Calculations on SiGe:Bi (F-43m, [Bi] = 1.5×10²¹ cm⁻³, 6.25% of the Ge sublattice) (ordered alloy, periodic array of neutral dopants, at the undoped r2SCAN lattice, no spin-orbit coupling) with TASK on r2SCAN geometries (remark: the same calculation in HSE06 missed its lab check; the Fermi level is uncertain; the sampled k-points may miss some valleys) yield a Fermi level relative to the valence band maximum of 1.323 eV.
Calculations on a nearest-neighbor N_Si–Au_Si pair in Si (charge -1, spin 1/2, about Cs symmetry, nucleus: Si with 4 Si at 2.36 to 2.37 Å, 5.9 Å from the atom with the most spin, mean of 2 alike) with PBEsol on HSE06 geometries yield a Voronoi spin population of the atom of 0.032 electrons.
With r2SCAN meta-GGA, we obtain for the Cr_Ge defect in Ge (in its lowest form at each charge) an isotropic elastic dipole in charge state 0 (positive for lattice expansion) of 0.9 eV.
Calculations on the reaction [C2H3O2]* + Ru(acac)2(CO)2 → [C2H3O2]Ru(acac)2(CO)* + CO (Ru(acac)2(CO)2 = bis(acetylacetonato)dicarbonylruthenium) at a full inhibitor layer of acetic acid (bound by AcOH + OH* → C2H3O2* + H2O; 3.4 per nm²), less one molecule per cell, on amorphous SiO₂ with 4.1×10¹⁴ OH/cm² (1.45 nm² cell) with HSE06-D3(BJ)//r2SCAN+rVV10 (remark: not checked against measurements; an unconfirmed saddle; one patch of a glass that a learned potential made; the slab has a lower form) yield a transition-state level, with the zero of energy at the separated reactants of 1.53 eV and a transition-state energy relative to the adsorbed state of 2.60 eV.
With HSE06-D3(BJ)//r2SCAN+rVV10, we obtain for the reaction O-H* + HfCp(OMe)3 → O-Hf(C5H5)(OMe)2* + MeOH (HfCp(OMe)3 = (cyclopentadienyl)trimethoxohafnium) on hydroxylated monoclinic ZrO2(-111), with 4.5 bridging OH per nm² (1.33 nm² cell) (remark: r2SCAN+rVV10 missed its lab check on barriers; a lower path may exist) a transition-state level, with the zero of energy at the separated reactants of -2.64 eV.
With r2SCAN on r2SCAN+rVV10 geometries, we obtain for a free-standing (100) film of 9 cation layers cut from rock salt (Fm-3m) AlN (bare) (remark: not checked against measurements) a specific surface energy (mean of both faces) of 1.54 J/m2, an energy relative to bulk wurtzite (P63mc) of 504.4 meV per cation, an energy of the crystal that it was cut from relative to the bulk wurtzite (P63mc) phase of 331.0 meV per cation and an abs(E_vac(top face) − E_vac(bottom face)) of 0.00 eV.
With ωB97M-V//ωB97X-D3(BJ), we obtain for the gas-phase reaction Hf(CH3O)(MeCp)2(CH3) + Si(NH2)4 → Hf(MeCp)2(CH3)(NH2) + Si(NH2)3(OCH3) (second reactant: a molecular model of an amino group; surface modeled: silicon nitride) (remark: not checked against measurements) an enthalpy of the singlet transition state for step 1 of 2 relative to the separated reactants at 298 K of -3.0 kJ mol⁻¹.
With HSE06 on r2SCAN+rVV10 geometries, we obtain for tetragonal (P42/nmc) Hf0.5Zr0.5O2 with Si on 6.25% of the cation sites (clamped to the polar phase's (001) plane at +1% biaxial strain, in its own lowest orientation, one quasi-random Hf15Zr15Si2O64 cell) (remark: the same calculation in r2SCAN+rVV10 missed its lab check; the tetragonal cell is distorted, and is tetragonal only on average) an energy relative to the monoclinic film of 37.2 meV per formula unit.